We ran r2SCAN on Al5P2AsN2 (I-4m2) (at p = 1.5 GPa) and found that its V/N is 15.9 Å³ per atom. When AuSb (Fm-3m) is calculated with PBEsol, the V/N is 22.6 Å³ per atom. When MgZrO3 (R-3c) is calculated with r2SCAN, the V/N is 12.1 Å³ per atom. When AuBi3O6 (P2/m) is calculated with r2SCAN, the V/N is 15.5 Å³ per atom.